crystal; case; functional; remark; energetically favoured defect charge q throughout the energy gap of 4H-SiC [e]
a C dangling bond (backed by three Si) with added OH near the interface of SiO2 on the polar faces of 4H-SiC; 1.0 Å into the 4H-SiC from interface 2, the C face, (000-1), of 4H-SiC against SiO2; HSE; "one site in one model; shallow levels aren't counted; a lower structure may be missing"; 0.00